Calculated properties

| compound | space group | functional | result |
|---|---|---|---|
| tetragonal FeRh$_2$Pt | I$\bar{4}$m2, no. 119 | r2SCAN | mean Bader basin volume (Fe) 9.8 Å³; mean Bader basin volume (Rh) 14.4 Å³; mean Bader basin volume (Pt) 16.8 Å³ |
| Gd3Ag3GeSi2 | P-62m | r2SCAN | mean Bader basin volume (Gd) 18.0 Å³; mean Bader basin volume (Ag) 21.0 Å³; mean Bader basin volume (Ge) 21.9 Å³; mean Bader basin volume (Si) 23.7 Å³ |
| rhombohedral Ca$_2$Hf$_7$O$_{16}$ | R$\bar{3}$, no. 148 | r2SCAN | gap slope with pressure 0.1 meV/GPa; calculated gap slope with log volume -0.02 eV; hydrostatic bulk modulus 195 GPa |
| orthorhombic K$_4$P$_2$Se$_6$·4H$_2$O | Cmce, no. 64 | r2SCAN | gap slope with pressure 79.9 meV/GPa; calculated gap slope with log volume -1.57 eV; calculated least direct gap slope with log volume -1.51 eV; hydrostatic bulk modulus 19.7 GPa |
| orthorhombic Ti$_3$Pt$_5$ | Ibam, no. 72 | r2SCAN | electrons per atom (filled shells, Ti 3d) 2.8; band centre from the Fermi level (filled shells, Ti 3d) -2.68 eV; electrons per atom (filled shells, Pt 5d) 8.9; band centre from the Fermi level (filled shells, Pt 5d) -3.94 eV |
| monoclinic C$_{12}$H$_{12}$BrP | C2/m, no. 12 | r2SCAN+rVV10 | gap slope with pressure 3.2 meV/GPa; calculated gap slope with log volume -0.03 eV; calculated least direct gap slope with log volume -0.03 eV; hydrostatic bulk modulus 11.0 GPa |
| Y3RuAl3Si2 | P-62m | r2SCAN | mean interband ε2 from 800 to 2500 nm 20 |
| rhombohedral Sc$_4$PtCu$_2$Al | R$\bar{3}$m, no. 166 | r2SCAN | interband ε2 (0.5 eV) 49; interband ε2 (0.75 eV) 43; interband ε2 (1 eV) 28; interband ε2 (1.25 eV) 19; interband ε2 (1.5 eV) 17; interband ε2 (2 eV) 13 |